First-principles data

When C$_4$H$_7$BrINS$_2$ [No. 9] is calculated with r2SCAN+rVV10, the effective mass m$_n$* for electrons 18° away from the c axis is 5.5 m_e, the electron effective mass along [010] is 8.2 m_e and the m$_e$* at 18° from the (100) plane normal is 15 m_e.

When Cu2GaSe2S [Cc] is calculated with r²SCAN, the elastic shear modulus is 26.7 GPa, the Young's modulus E is 71.7 GPa, the Poisson's ratio is 0.34, the mass density is 5.31 g/cm^3, the bulk modulus B is 76.4 GPa and the universal elastic anisotropy index is 1.0.

We ran r²SCAN on thulium borate [No. 15] and found that its VB1–VB2 splitting is 0.00 eV.

We ran r2SCAN+rVV10 shifted to the HSE06 gap on ordered Rb0.2K0.8Cl [C2/m] and found that its absorption threshold for vertical transitions at α = 1 μm⁻¹ is 6.54 eV, its computed absorption edge offset above E$_g$ is 0.01 eV, its absorption threshold for vertical transitions at α = 10 μm⁻¹ is 7.27 eV, its α$_{dir}$(589 nm) is 0.00 per μm and its ideal solar cell efficiency for a 0.5 μm thick absorber with direct absorption only is 0.0 %.